Simulation summary

Compound, Space group, System, Functional, Remark, Result
"the aqueous cleavage of the Si-C bond of SiF3-CH2NH2 (a cluster model of a low-k film, as made or after a plasma) by acid hydrolysis with H3O⁺", -, "3 further explicit waters, etchant at 1 mol/L, associative path", ωB97M-V/SMD//B3LYP-D4, this method missed its lab check, gas-phase electronic energy term in the Gibbs free energy barrier ΔG‡ at 25 °C 123.9 kJ/mol; continuum solvation correction ΔΔG_solv to the free-energy barrier at 25 °C 2.0 kJ/mol; zero-point correction to the Gibbs free energy barrier at 25 °C -6.3 kJ/mol; thermal correction to ΔH‡ at 25 °C (ZPE not included) -3.4 kJ/mol; −TΔS‡ at 25 °C 8.3 kJ/mol
"wet-etch step in which water, helped by NH₃, breaks the Si-Si bond of Si(OH)F-Si on an edge of a ten-atom silicon cluster terminated by H (cluster model of the (100) Si face)", -, "extra explicit waters: 3, etchant: 1 M, mechanism: associative", r2SCAN-D4/SMD//B3LYP-D4, this method missed its lab check, "ΔG‡(25 °C, largest rise from reactants or any earlier minimum) 43.9 kJ/mol; log10 of the reaction rate per bond in 1/s from the Eyring equation at 25 °C with 1 M etchant 5.1"
subsurface interstitial B under the Cu(110) surface, -, "1.8 B atoms/nm², most stable site 2.15 to 4.3 Å deep", rev-vdW-DF2, -, maximum atomic displacement d_max in the host 0.23 Å; energy cost of distorting the host lattice 0.59 eV
amorphous ZrSiO4, -, "reaction Si-O + H2 → Si-H + H-O of one molecule with one Si-O bond, at one 1.64 Å bond picked as typical, with the attacked Si bonded to 4 O, and the leaving O to 2 Si at an angle of 120° to the bond", r2SCAN on r2SCAN+rVV10 geometries, not checked against measurements; a learned potential made the glass; the search is unsure in glasses with a metal, insertion energy of the intact molecule from the gas phase to a site beside the bond in the empty glass 0.19 eV
hydrogenated amorphous silicon carbon nitride (SiCN:H) with 21 at.% H (model composition Si₄₆N₃₂C₂₆H₂₈), -, "reaction Si-H + HBr → Si-Br + H2 of one molecule with one Si-H bond, at one 1.5 Å bond picked as typical, with the attacked Si bonded to H at 1.50, C at 1.82, C at 1.84 and C at 1.88 Å, and the leaving H to 1 Si, in the product", r2SCAN+rVV10, the glass is a bond-switching model, net atomic charge on the attacked Si (Bader) 2.74 e; QTAIM charge of the molecule's Br atom -0.70 e
"O_i defect in amorphous In-Ga-Zn oxide, cation ratio In:Ga:Zn = 2:3:1", -, "site hosting a peroxide anion at net defect charge 0, cation–O distances 2.09 Å (Ga), 2.26 and 2.42 Å (both In) for one atom, 2.18 and 2.28 Å (both In) for the other", HISS, "a learned potential made the glass; not checked against measurements, and a related check on crystals missed; a single hole may be bound too weakly; one site in one model; includes a lasting rearrangement of the glass; a lower form of another sort isn't counted", (-/0) level's depth below the conduction band minimum 1.36 eV; (2-/-) level's depth below the conduction band minimum 2.21 eV; (-/0) level relative to the valence band maximum 2.42 eV; (2-/-) level relative to the valence band maximum 1.57 eV
O vacancy defect near the interface of an amorphous SiO₂ film with a β-Ga₂O₃(2̄01) substrate, -, "site 2.9 Å inside β-Ga₂O₃, measured from interface 1, coordinated by 4 Ga", TASK, one site in one model; a metastable level in HSE06; not converged with the cell's size; the same calculation in HSE06 missed its lab check, (+2/+1) charge-state transition level above the valence-band edge of β-Ga₂O₃ 2.80 eV; (-1/-2) charge-state transition level above the valence-band edge of β-Ga₂O₃ 2.53 eV
elementary step H₂O₂* → OOH* + H* on PF₃-covered Ir(111) with 2.9 preadsorbed PF₃ per nm², -, supercell area of 1.03 nm², rev-vdW-DF2, this method missed its lab check on clean surfaces' barriers; a reactant or product has no intact minimum; further bonds break past the saddle, "activation energy from the adsorbed reactant 0.63 eV; E_TS(covered) − E_TS(clean), both relative to the gas phase 0.05 eV"
gaseous SnMe3(OCH2CF3), -, "name: trimethyl(2,2,2-trifluoroethoxo)tin", G0W0@ωB97X-D3(BJ)//ωB97X-D3(BJ), not checked against measurements, "electron binding energy of occupied level 8, numbered downward from the highest with degenerate levels taken together 14.8 eV; electron binding energy of occupied level 9, numbered downward from the highest with degenerate levels taken together 15.0 eV; electron binding energy of occupied level 10, numbered downward from the highest with degenerate levels taken together 15.1 eV; electron binding energy of occupied level 11, numbered downward from the highest with degenerate levels taken together 15.4 eV; electron binding energy of occupied level 12, numbered downward from the highest with degenerate levels taken together 15.9 eV; electron binding energy of occupied level 13, numbered downward from the highest with degenerate levels taken together 16.6 eV"
amorphous HfO₂ film on a monolayer of WS₂, -, O atom (bonded to 1 H at 0.96 Å and 3 Hf at 2.22 to 2.33 Å; bonded to the added H; 6.0 Å into the amorphous HfO2 from the interface) at interstitial H (charge +1; 5.8 Å into the amorphous HfO2 from the interface) in a stack, HSE06 on HSE06+D3(BJ) geometries, one small model of the interface, ground-state intrinsic atomic orbital (IAO) charge on the oxygen atom -0.74 e
rutile TiO₂ with 1 Sr_Ti and 1 V_O per 12-f.u. cell, -, "lowest-energy configuration found, relaxed to zero stress, space group P1, parent rutile axes with a ≤ b", PBEsol on r2SCAN+rVV10 geometries, not checked against measurements; the rutile cell is probably only metastable; the rutile cell is partly reconstructed; the rutile cell can't hold a distortion that may lower it, a-axis Born effective charge averaged over the O atoms -2.71 e; mean Born effective charge Z*_bb of O -2.82 e; ⟨Z*_cc⟩ of O -3.01 e
α-Al₂O₃, "R3̄c, No. 167", "substitutional gallium impurity at the aluminum site neighboring a missing aluminum atom, charge -2, spin 1/2, about C1 symmetry, nucleus: Al with 6 O at 1.86 to 1.94 Å, 1.89 Å from the atom with the most spin", DD-PBE0 on HSE06 geometries, -, ²⁷Al quadrupolar coupling constant -3.65 MHz; N↑ − N↓ in the atom's Voronoi cell -0.005 electrons
cubic Sc₂O₃, -, "substitutional fluorine impurity at the oxygen site, μ_tot(q = +1) = 0 μB, μ_tot(q = 0) = 1 μB", HSE06 hybrid DFT, -, ΔQ (+1/0) 2.19 amu^½ Å; peak atomic displacement for the +1/0 charge-state pair 0.19 Å
extra Si atom at an interstitial site near the SiO₂/Si₃N₄ interface, -, "interface 2, depth 6.6 Å (a-Si₃N₄), coordinated by 4 N at charge +4 and by 1 H, 2 N, 1 Si at charge -2", r2SCAN meta-GGA, one site in one model; the glass itself may hold the carrier; includes a wider rearrangement of the stack; its rebonding leaves an atom further out short of a bond; the defect moves or rebonds away from this site; not converged with the cell's size; the same calculation in HSE06 missed its lab check, Fermi level above the amorphous Si₃N₄ VBM at which charge states +4 and +2 have equal formation energy 0.23 eV
amorphous InGaZnO₄ quenched at 3 K/ps, -, "In atom (bonded to 6 O; to 5 O without the defect; 3.89 Å from the defect) at an O vacancy with one H 2.2 Å away (charge -1; as H on metal; the missing O was bonded to 1 In, 1 Ga and 2 Zn; the metals nearest to the vacant site are Ga at 1.7 Å, Zn at 1.8 Å, Zn at 2.3 Å, In at 2.4 Å and Zn at 2.9 Å)", HSE06 on r2SCAN geometries, "such values missed their lab check, which had only other elements; a learned potential made the glass; metals trap two of the electrons, and in HSE06 such forms are almost never as stable as charge +1", C_Q(¹¹⁵In) 335 MHz
the reaction SiH3Cl* → SiH2Cl* + H* on Si-terminated PtSi(011) (axes b < a < c) precovered with 5.1 F per nm², -, 1.58 nm² cell, optB88-vdW//rev-vdW-DF2, the same calculation in rev-vdW-DF2 missed its lab check on clean surfaces' barriers; it binds differently on the clean surface; the top lies below the separated reactants or products, "E_TS(covered) − E_TS(clean), both relative to the gas phase 0.09 eV"